Calculated properties

Compound & Space group & System & Theory & Remark & Result \\
\hline
AlBN$_2$ & P3m1 & - & DFT-PBE & - & lowest optical phonon at the zone centre (negative if imaginary) 304.7 cm⁻¹ \\
VTi$_3$Si$_8$ & C222 & -1% (001) biaxial strain & DFT-PBEsol & - & longest distance from Ti to its first shell of neighbours 2.719 Å; strain normal to the (001) plane 0.345 % \\
AlCdCaSi$_2$ & P3m1 & - & MACE-MPA-0 (machine-learned potential) & - & shear modulus (Hill average) 26.15 GPa; Young's modulus (Hill average) 66.54 GPa; elastic constant C11 85.56 GPa; elastic constant C12 30.76 GPa; elastic constant C13 29.13 GPa; elastic constant C33 88.73 GPa \\
BiFeSrBaO$_6$ & F$\bar{4}$3m & +3.6% (001) biaxial strain & DFT-PBEsol & not the ground state & density 6.737 g/cm³; mean distance to the nearest neighbour 2.129 Å; shortest distance from O to its first shell of neighbours 1.815 Å; longest distance from O to its first shell of neighbours 1.949 Å; strain normal to the (001) plane -1.863 % \\
ordered Ge$_{0.5}$Sn$_{0.5}$S & P4mm & - & rev-vdW-DF2 & doubtful & lattice constant c 4.114 Å \\
Na$_2$HCl & R$\bar{3}$m & +3% (0001) biaxial strain & HSE06@PBE & - & computed smallest direct gap 4.995 eV \\
Al2GaNAs2 & P3m1 & - & PET-OMat-S (machine-learned potential) & - & volume 19.3 Å³ per atom \\
CaRb$_2$H$_2$Cl$_2$ & P4/mmm & - & DFT (LDA) & doubtful & hole mass (harmonic mean over directions) 1.863 m_e \\
ordered Cs$_{0.5}$Rb$_{0.5}$CdF$_3$ & Fm$\bar{3}$m & under uniaxial strain of +1% in the [111] direction & PW91 & - & energy relative to the unstrained cell 0.255 meV/atom; uniaxial stress, positive in tension 0.425 GPa \\
VTaNbC3 & P3m1 & - & PET-OMat-S (machine-learned potential) & - & formation energy -0.52 eV per atom \\
alpha-GeTe & - & -1.5% (0001) biaxial strain & DFT-PBEsol & doubtful: the gap is so narrow that the bands may be inverted & mean electron effective mass 0.09 electron masses \\
Rb2AuInI6 & P4/mmm & - & PET-OMat-S (machine-learned potential) & - & formation energy -0.88 eV per atom \\
wurtzite HgTe & - & -1.2% (11$\bar{2}$0) biaxial strain & Stillinger-Weber (force field) & - & lowest optical phonon at the zone centre (negative if imaginary) 37.48 cm⁻¹ \\
ordered Hg$_{0.4}$Zn$_{0.6}$S$_{0.8}$Se$_{0.2}$ & Imm2 & +3% [100]/[010] shear strain & PET-OMAD-S (machine-learned potential) & - & energy relative to the unstrained cell 0.945 meV/atom; shear stress 0.444 GPa \\
SbVAs2Cl2 & P3m1 & on the lattice of SbNbAs2Cl2 & DFT (LDA) & - & net magnetic moment 0.07 μB per atom \\
WNb$_3$HfC$_5$ & R3m & - & DFT-PBEsol & - & lattice constant a 3.153 Å; lattice constant c 38.51 Å; density 10.53 g/cm³; mean distance to the nearest neighbour 2.213 Å; shortest distance from C to its first shell of neighbours 2.168 Å; longest distance from C to its first shell of neighbours 2.277 Å \\